Calculated properties

## a-SiCN:H with 21 at.% H (modeled as Si46N32C26H28), one HCl molecule, at one cell's bottleneck, in a ring of 10 Si, 6 C and 4 N atoms, centred 1.77 Å from the nearest atom of the undisturbed glass, closest contact H to H 1.42 Å
PBE0-D3(BJ) on r²SCAN+rVV10 geometries results
remark: not checked against measurements; the glass is a bond-switching model; for the intact gas, which may also react with the glass; counted from a lower form of the glass
overall diffusion barrier along the optimal minimum-energy path (MEP) through the glass, referenced to the lowest-energy site: 1.41 eV

## one adsorbed Nb atom on an Al(111) substrate
transition-state theory on PBEsol with r²SCAN+rVV10's prefactor results
remark: the same calculation in r2SCAN+rVV10 missed its lab check on barriers; functionals disagree on its spin; the prefactor is assumed, and may be tenfold off
exchange rate per path with a surface atom at 25 °C: 20000 s⁻¹
exchange rate per path with a surface atom at 100 °C: 850000 s⁻¹
exchange rate per path with a surface atom at 250 °C: 6.1e+07 s⁻¹
exchange rate per path with a surface atom at 400 °C: 6.5e+08 s⁻¹